rhombohedral ordered Sc2Cd0.5Zn0.5Cu (space group R-3m, no. 166), -1.5% biaxial strain parallel to (0001) by PET-OMat-S (machine-learned potential) -> E(ε) − E(0) 4.160 meV atom⁻¹, mean in-plane stress σ∥ (positive = tensile) -2.389 GPa
rhombohedral CdCr2VO6 (space group R3, no. 146), +1% [11-20] uniaxial strain by DFT-r2SCAN (remark: doubtful: the cells may differ in a second way, such as a distortion that only some of them made, so their differences needn't come from the stated change) -> E(ε) − E(0) -9.376 meV atom⁻¹
hexagonal CoNi3 (space group P-6m2, no. 187), +0.5% biaxial strain parallel to (0001) by CHGNet 0.3.0 (machine-learned potential) -> E(ε) − E(0) 0.579 meV atom⁻¹, mean in-plane stress σ∥ (positive = tensile) 1.629 GPa
hexagonal MnCo3 (space group P63/mmc, no. 194), +2% biaxial strain parallel to (0001) by MEAM (force field) -> E(ε) − E(0) 8.423 meV atom⁻¹, mean in-plane stress σ∥ (positive = tensile) 5.808 GPa
monoclinic In2Ge2O7, under +3% shear between [001] and [010] by r2SCAN+D3(BJ) -> E(ε) − E(0) 2.359 meV atom⁻¹, shearing stress (τ) 1.948 GPa
perovskite SrSnO3 (space group Pnma, no. 62), under +1.8% shear between [001] and [010] by PET-OMat-S+D3(BJ) (machine-learned potential) -> E(ε) − E(0) 1.065 meV atom⁻¹, shearing stress (τ) 1.397 GPa
tetragonal Co9B2Ge4 (space group I-42m, no. 121), +4.5% [001] uniaxial strain by SevenNet-0 (machine-learned potential) -> E(ε) − E(0) 10.34 meV atom⁻¹, uniaxial normal stress (compression negative) 6.716 GPa
triclinic Ni12AlAgCu2 (space group P-1, no. 2), +3% biaxial strain parallel to (010) by MACE-MPA-0 (machine-learned potential) -> E(ε) − E(0) 12.23 meV atom⁻¹, mean in-plane stress σ∥ (positive = tensile) 5.338 GPa